Calculated properties

crystal	symmetry	case	functional	zinc-67 nuclear quadrupole coupling constant (NQCC) [MHz]	quadrupole asymmetry parameter	N↑ − N↓ in the atom's Voronoi cell [electrons]	site-projected net spin of s character (PAW sphere) [electrons]	atomic p spin population ρp (PAW sphere) [electrons]	d-orbital spin population in the atom's PAW sphere [electrons]
wurtzite ZnO	P63mc	vacancy of Zn, charge +1, spin 3/2, about C3v symmetry, nucleus: Zn with 4 O at 1.94 to 2.00 Å, 2.0 Å from the atom with the most spin, mean of 6 alike	HSE	17.0	0.30	0.005	-0.005	-0.006	0.016